orthorhombic Cd₂HgSe₃ in Imm2 by evGW0@r2SCAN → computed bandgap 0.83 eV
orthorhombic Al₄NP₂As in Pmm2 by r2SCAN0 → computed bandgap 2.45 eV
trigonal ZrSn₂PtS₈ in P3m1, under uniaxial strain of +1% in the [1-100] direction by rev-vdW-DF2 → computed bandgap 0.52 eV
orthorhombic V₄Pd in Fmmm, P = 4 GPa by HSE06 hybrid DFT → computed bandgap 0.00 eV
tetragonal Se (selenium) in P4₂/mnm by HSE06+D3(BJ) → computed bandgap 0.00 eV; vs experimental value: Se (hexagonal, P3121): band gap = 1.74 eV (300 K)
post-perovskite CaPtO₃, shear strain of +1.5% between the [100] and [010] directions by DFT (PBEsol) → computed bandgap 1.17 eV
tetragonal Cs₄TaNb₃N₈ in P-4 by DFT-LDA → computed bandgap 1.77 eV
tetragonal Fe₅Sn in P4/mmm by HSE06 hybrid DFT → computed bandgap 0.00 eV